Computed values

## freestanding (001)-oriented monoclinic ZrO2 (P21/c) thin film with a thickness of 6 cation layers, with 4 H2O taken up on each face per 27 Å² cell
r2SCAN+rVV10 results
remark: not checked against measurements
surface stress σs parallel to the 5.13 Å side of the cell (+ tensile, − compressive): -0.40 N/m
surface stress in the in-plane direction orthogonal to the 5.13 Å edge of the surface cell (positive values tensile): 0.30 N/m
shear surface stress along the 5.13 Å cell edge (absolute value): 0.11 N/m